DFT results

WC gives MnAl2Si [P63/mmc] a formation energy of -0.32 eV/atom.
DFT (PBEsol) gives CsRbLa₂O₄ [P6̄m2, No. 187] a formation energy of -2.64 eV/atom.
r2SCAN meta-GGA gives MgZrCu₄ [F4̄3m, No. 216] a formation energy of -0.16 eV/atom.
DFT-LDA gives Ga₅AlP₂As₄ [R3, No. 146] a formation energy of -0.37 eV/atom.
DFT-LDA predicts that Ca₄SeSF₄ [Cmmm, No. 65] (remark: doubtful: it includes the strain energy of another functional's geometry) has a formation energy of -3.33 eV/atom.
DFT (PBEsol) gives ScGa5N6 [Cm] a formation energy of -0.73 eV/atom.
DFT (PBEsol) predicts that YZrZn₂ [Amm2, No. 38] has a formation energy of -0.22 eV/atom.
SCAN gives TlCdRhBr₆ [P312, No. 149] (remark: doubtful: it includes the strain energy of another functional's geometry) a formation energy of -0.90 eV/atom.
r2SCAN-L predicts that Ir₂ZnGa [P4/mmm, No. 123] has a formation energy of -0.37 eV/atom.
r2SCAN meta-GGA predicts that La₃YO₄F₄ [I4mm, No. 107] has a formation energy of -4.15 eV/atom.
MACE-MPA-0 (machine-learned potential) predicts that CaNi₂LiZn₂ [P3̄m1, No. 164] has a formation energy of -0.17 eV/atom.
AM05 predicts that ScNiZn₄ [P6̄m2, No. 187] (remark: doubtful: it includes the strain energy of another functional's geometry) has a formation energy of -0.27 eV/atom.